When gaseous SF3 (name: sulfur trifluoride) is calculated with B2GP-PLYP-D3(BJ)//ωB97X-D3(BJ), the adiabatic ionization energy is 8.36 eV and the adiabatic electron affinity is 2.93 eV. When gaseous PH2(tBu) (name: (tert-butyl)phosphine) is calculated with B2GP-PLYP-D3(BJ)//ωB97X-D3(BJ) (remark: not checked against measurements), the adiabatic ionization energy is 8.46 eV. When gaseous Sn(NH2)3 (name: triamidotin) is calculated with B2GP-PLYP-D3(BJ)//ωB97X-D3(BJ) (remark: not checked against measurements; a structure keeps a stray imaginary mode), the adiabatic ionization energy is 6.58 eV. When gaseous ZrCl2(O2CH) (name: dichloro(formato)zirconium) is calculated with ωB97M-V//ωB97X-D3(BJ) (remark: not checked against measurements), the adiabatic ionization energy is 7.08 eV. When gaseous Si(GeH3)F3 (name: trifluoro(germyl)silane) is calculated with B2GP-PLYP-D3(BJ)//ωB97X-D3(BJ) (remark: not checked against measurements), the adiabatic ionization energy is 10.34 eV, the adiabatic electron affinity is -0.01 eV and the anion vertical detachment energy is 1.64 eV. We ran ωB97M-V//ωB97X-D3(BJ) on gaseous In(NMe2)2 (name: bis(dimethylamido)indium) (remark: not checked against measurements; a ground state's spin is unsure) and found that its adiabatic ionization energy is 6.37 eV. When gaseous Ge2H4 (name: digermene) is calculated with PBE0-D3(BJ)//ωB97X-D3(BJ) (remark: not checked against measurements), the adiabatic ionization energy is 7.76 eV, the vertical electron affinity is 0.63 eV, the adiabatic electron affinity is 1.59 eV and the anion vertical detachment energy is 1.92 eV. When gaseous Mo(NtBu)2 (name: bis(tert-butylimido)molybdenum) is calculated with B2GP-PLYP-D3(BJ)//ωB97X-D3(BJ) (remark: not checked against measurements; a ground state's spin is unsure; spin-contaminated), the adiabatic ionization energy is 6.45 eV and the vertical electron affinity is 0.87 eV.